First-principles data

Bi2NbTaO10 (space group #38) | N12 (remark: doubtful: it includes the strain energy of another functional's geometry) | formation energy -1.60 eV per atom
In3AlP2As2 (space group Amm2), +1% uniaxial strain along [001] | DD-r2SCANH | calculated band gap 1.45 eV
Tl2Al3P3S3 (space group #6) | PET-OMAD-S+D3(BJ) (machine-learned potential) | bulk modulus 47 GPa
Al2W3MoTi6 (space group #107) | DFT-r2SCAN | density 8.517 g/cm³ | mean distance to the nearest neighbour 2.707 Å | lattice constant a 4.565 Å | lattice constant c 18.50 Å | mean distance from Mo to its 14 nearest neighbours 2.927 Å | mean distance from W to its 14 nearest neighbours 2.925 Å
GaIn4BAs6 (space group #21) | PBEsol0+SOC | calculated smallest direct gap 0.807 eV
W2Ta2Se6TeS (space group #8) | BEEF-vdW | calculated band gap 0.00 eV
IrTiSi2 (space group #26) | PET-OMat-S (machine-learned potential) | lowest optical phonon at the zone centre (negative if imaginary) 67.47 cm⁻¹
Al3Pd4La (space group #166) | DFT-HSE06 | density of states within about 0.2 eV of the Fermi level 0.348 states/eV per atom | shear modulus (Hill average) 44.89 GPa | Young's modulus (Hill average) 118.6 GPa | elastic constant C11 189.8 GPa | elastic constant C12 90.14 GPa | elastic constant C13 73.99 GPa
YScV2O8 (space group I-4) | DFT-HSE06 | calculated band gap 4.05 eV
SrBi2HfO6 (space group R3) | WC (remark: doubtful: it includes the strain energy of another functional's geometry) | formation energy -2.22 eV per atom
YLiTe2 (space group #123) | DFT-PBEsol | lowest optical phonon at the zone centre (negative if imaginary) 29.54 cm⁻¹
TiGe3O8 (space group #10) | DFT-r2SCAN | mean distance from the Ti site to its 6 nearest neighbours 1.947 Å
HgNaSbO4 (space group #82) | GAM | calculated smallest direct gap 1.493 eV
Cu4SiGeTe6 (space group Cm) | AM05 | density of states within about 0.4 eV of the Fermi level 0.227 states/eV per atom
CuIn2Co (space group #123) | HSE12s (remark: not the ground state; doubtful: it relaxed to a cell whose proportions differ from the given one's by over 8%) | lowest optical phonon at the zone centre (negative if imaginary) 58.85 cm⁻¹
Ag2Rh (space group #139) | PET-OMat-S (machine-learned potential) | volume 16.5 Å³ per atom